DFT results

1. Ni at the coincidence interface of Cu(111) with O-terminated α-quartz SiO2(0001), most stable site, one solute atom per 0.66 nm², matched at 4:1 surface cells, rotated by 0°, SiO2 strained by 2.8% and 2.8%: DFT (r2SCAN) (remark: an idealized interface, with no sites tried inside the SiO2) shortest Ni-Cu distance from the solute 2.41 Å, Bader charge of the Ni solute -0.06 e, Hirshfeld magnetic moment of the Ni solute 0.00 μB, Voronoi volume of the Ni solute 11.1 Å³